DFT results

r2SCAN run on TaLaCaO4F2 (#15) finished: theoretical E_gap = 5.2 eV
r2SCAN+U+rVV10 run on Co16MoO37Te7 (#1) finished: calculated density = 5.62 g/cc, signed distance to the hull of all other phases (positive above) = 29 meV atom⁻¹
r2SCAN run on YCaSi2 (#38), (001) facet finished: specific surface energy = 0.8 J/m2
r2SCAN+rVV10 run on In3Zn3As4Te2 (#115) finished: bulk modulus B = 58 GPa
HSE06 run on Lu3Ga5O12 (Ia-3d) finished: average volume per atom = 11 Å^3/atom
HSE06 run on olivine-type Al2BeO4 finished: formation energy = -3.1 eV/atom; vs experiment: formation enthalpy = -2301.2 kJ/mol (orthorhombic, 298 K)
r2SCAN run on hexagonal Laves phase Co3Mn2Ge, (11-21) facet finished: specific surface energy = 2.0 J/m2
r2SCAN run on Ta2Mg9Li4O16 (#166) finished: G = 82 GPa, Young's modulus E = 202 GPa
r2SCAN+U run on Ti17AlO36 (#119) (remark: the magnetic order is undecided) finished: largest local moment = 0.14 μB, saturation magnetization = 0.02 T, absolute DOS spin polarization at EF = 68 %
HSE06 run on Ba3Lu2O6 (I4/mmm) finished: theoretical min. direct gap = 3.87 eV, theoretical band-gap energy (incl. SOC) = 3.87 eV
r2SCAN run on ThPt3Be2 (P6/mmm) finished: calculated density = 14.93 g/cc, signed distance to the hull of all other phases (positive above) = 8 meV atom⁻¹, cohesive energy (E_coh) = 6.09 eV/atom, electronic density of states at the Fermi level N(EF) = 0.38 per eV per atom
r2SCAN run on CdPd2HfMg (#12) finished: calculated density = 9.84 g/cc, signed distance to the hull of all other phases (positive above) = 0 meV atom⁻¹, cohesive energy (E_coh) = 4.07 eV/atom, electronic density of states at the Fermi level N(EF) = 0.27 per eV per atom
r2SCAN run on GaO2H2Cl (#15) finished: average volume per atom = 16 Å^3/atom
r2SCAN+U+rVV10 run on Cu13O7 (P2/c) (remark: the magnetic order is undecided) finished: largest local moment = 0.64 μB, saturation magnetization = 0.05 T, absolute DOS spin polarization at EF = 100 %, FM stabilisation energy against the most favourable competing order = 0.0 meV per magnetic atom
r2SCAN run on Ni25Lu3 (#156) finished: theoretical E_gap = 0.0 eV
r2SCAN run on PdNiCa2Ge2 (#115), (001) facet, non-spin-polarized finished: specific surface energy = 0.5 J/m2
r2SCAN run on Au2Hf3N2 (#59), (001) facet finished: specific surface energy = 1.1 J/m2
r2SCAN+rVV10 run on AgCuPt2 (#166), (10-17) facet finished: specific surface energy = 1.9 J/m2
r2SCAN run on orthorhombic NiTiSi (#62), (201) facet, non-spin-polarized finished: work function = 4.2 eV
r2SCAN run on PdAg2RbCsTe3 (#11) finished: calculated density = 5.97 g/cc, signed distance to the hull of all other phases (positive above) = 90 meV atom⁻¹, cohesive energy (E_coh) = 2.87 eV/atom, electronic density of states at the Fermi level N(EF) = 0.33 per eV per atom
r2SCAN run on Ni6FeSi (#123) finished: average volume per atom = 11 Å^3/atom
r2SCAN+rVV10 run on In4ZnCdSe4S4 (#216) finished: G = 25 GPa, Young's modulus E = 66 GPa
r2SCAN run on Sc3O4 (#63), (120) facet finished: work function = 2.7 eV
r2SCAN run on Sc2Hf4Ta2C7 (R-3m) finished: G = 127 GPa, Young's modulus E = 314 GPa
r2SCAN run on AlFeMn2Nb2 (#63) finished: net magnetization = 0.0 μB per atom
r2SCAN+rVV10 run on In7MnZnAg7Te12Se4 (#1) finished: net magnetization = 0.0 μB per atom
r2SCAN run on NaOH·H2O (#14) finished: formation energy = -1.3 eV/atom; vs experiment: NaOH(H2O) (Pbca): formation enthalpy = -732.7 kJ/mol, or -1.266 eV/atom (298 K)
HSE06 run on CaS (#194) finished: theoretical E_gap = 3.4 eV; vs experiment: CaS (Fm-3m): band gap = 4.4 eV (indirect)
r2SCAN run on Y2AsO8P (#119) finished: net magnetization = 0.0 μB per atom
r2SCAN run on V26Th (#229), (110) facet finished: specific surface energy = 2.2 J/m2
r2SCAN run on Cr4AlB5 (Cmcm) finished: bulk modulus B = 233 GPa
HSE06+D3 run on Sn2Ca3GeTe6 (#164) finished: theoretical min. direct gap = 1.31 eV, theoretical band-gap energy (incl. SOC) = 1.18 eV, calculated density = 5.53 g/cc, signed distance to the hull of all other phases (positive above) = 69 meV atom⁻¹